Calculated properties

NaV2O5 (P-1) by r2SCAN meta-GGA -> mean specific surface energy of the Wulff polyhedron 0.58 J/m², Wulff shape flatness 1.47
O$_{2}$Pd (Pnma, #62) by r²SCAN+rVV10 -> mean specific surface energy of the Wulff polyhedron 1.16 J/m², Wulff area fraction of the main facet family 61 %, Wulff shape flatness 2.94, elongation of the equilibrium crystal shape 1.16, equilibrium crystal shape (ECS) sphericity Ψ 0.74, nanoparticle formation energy (size 5 nm) -0.351 eV atom⁻¹
minium (O$_{4}$Pb$_{3}$) by r2SCAN meta-GGA -> mean specific surface energy of the Wulff polyhedron 0.37 J/m², Wulff area fraction of the main facet family 54 %, Wulff shape flatness 1.01, elongation of the equilibrium crystal shape 2.48, equilibrium crystal shape (ECS) sphericity Ψ 0.84, nanoparticle formation energy (size 5 nm) -1.103 eV atom⁻¹
INdO (P4/nmm, #129), face: (0 0 1) by r²SCAN+rVV10 -> mean specific surface energy of the Wulff polyhedron 0.32 J/m², Wulff area fraction of the main facet family 74 %, Wulff shape flatness 6.41, elongation of the equilibrium crystal shape 1, equilibrium crystal shape (ECS) sphericity Ψ 0.57, nanoparticle formation energy (size 5 nm) -2.882 eV atom⁻¹